formula  symmetry  case  functional  remark  result  experimental value
rhombohedral TiAl3O6  R3  (0001) plane strained biaxially by +2.25%  DFT-LDA  -  calculated band gap 0.00 eV  -
α-FeSO4  Cmcm  ε = +2.4% along [100], all other strain components zero  GGA-PBE  -  maximum local spin moment 3.331 μ_B; E(ε) − E(0) 2.752 meV per atom; σ (uniaxial, tension positive) 2.801 GPa  unstrained FeSO4 (CrVO4 type, Cmcm): ordered moment = 4.1 μB (for Fe)
wurtzite-derived ZnSiN2  -  -  PBE+D3(BJ)  -  me* 0.34 m0  -
tetragonal NaScNb2O6  P4/mmm  -  MS2  doubtful: it includes the strain energy of another functional's geometry  ΔHf -2.43 eV/atom  -
InI  -  2D slab  HSE06@PBE  -  ionization potential 5.31 eV  -
rhombohedral CuZnSn2O6  R3  at p = 4 GPa  GGA-PBE  -  cell volume per atom 11.5 Å³/atom  -
tetragonal AgGaSn  I4mm  -  GGA-PBEsol  -  density 8.214 g/cc; mean distance to the closest neighbouring atom 2.885 Å; lattice parameter along the a axis 3.133 Å; cell parameter along the c axis 12.21 Å; ⟨d⟩ from the Ag site to its 12 NNs 2.998 Å  -
Ag2ClBr  R-3m  -  GGA-PBE  without LO-TO splitting  highest Γ-point phonon frequency 149 cm^-1  -
rhombohedral AuInSbCl  R3m  at p = 1.5 GPa  GGA-PBE  -  DOS near EF (about ±0.2 eV) 0.500 states/eV per atom; mean Fermi velocity ⟨vF⟩ 5.644 10⁵ m/s  -
NiTa2O6  P-1  +2% biaxial strain in the (001) plane  GGA-PBEsol  -  largest Ta–ligand distance in the first coordination shell 2.289 Å; lattice strain Δd/d0 of the (001) planes -1.460 %  -
trigonal GeBi4Te7  P-3m1  -  rev-vdW-DF2  -  cell volume per atom 33.3 Å³/atom  -
AlTaSe2Te2  -  2D slab, +1.5% uniaxial strain along the shortest lattice vector  GGA-PBE  doubtful  E(ε) − E(0) 1.471 meV per atom  -